1. an amorphous solid of 15.0% Ga, 20.0% Ge, 65.0% Se by atoms: r2SCAN+rVV10 (remark: a learned potential made the glass; this method failed its lab check; its conductivities tend to be low) Allen-Feldman thermal conductivity at 300 K 0.174 W/(m K), thermal diffusivity at 300 K 0.128 mm²/s
2. amorphous Zr50Al28Hf16Nb6 oxide: r2SCAN+rVV10 (remark: a learned potential made the glass; this method failed its lab check; its conductivities tend to be low) Allen-Feldman thermal conductivity at 300 K 1.03 W/(m K), thermal diffusivity at 300 K 0.404 mm²/s
3. amorphous Zr48Ta42Hf10 oxide: r2SCAN+rVV10 (remark: a learned potential made the glass; this method failed its lab check; its conductivities tend to be low) Allen-Feldman thermal conductivity at 300 K 0.883 W/(m K), thermal diffusivity at 300 K 0.357 mm²/s
4. amorphous Si51Ca49 oxynitride with 26% N: r2SCAN+rVV10 (remark: a learned potential made the glass; this method failed its lab check; its conductivities tend to be low) Allen-Feldman thermal conductivity at 300 K 0.859 W/(m K), thermal diffusivity at 300 K 0.413 mm²/s